DFT results

Ga3Al2SbAs4 (space group Cm) was studied in r²SCAN+rVV10, where its hole effective mass in the heaviest direction equals 8.12 mₑ, its splitting between the top two valence bands at the VBM equals 0.22 eV, its smallest vertical gap to the next band up among states near the conduction band edge equals 0.17 eV, its smallest separation ΔE$_{min}$ to the next band for near-edge hole states equals 0.13 eV, its energy separation between the CBM and the opposite-spin conduction band edge equals 0.00 eV and its splitting between the spin-up and spin-down valence band maxima equals 0.00 eV.

Within r²SCAN+rVV10, TlSr$_2$BiS$_4$ (space group Cmmm, no. 65) is found to have a hole effective mass in the heaviest direction of 0.24 mₑ, a splitting between the top two valence bands at the VBM of 1.72 eV, a smallest vertical gap to the next band up among states near the conduction band edge of 0.58 eV, a smallest separation ΔE$_{min}$ to the next band for near-edge hole states of 1.35 eV and an average effective mass of the heavier carrier of 0.20 mₑ.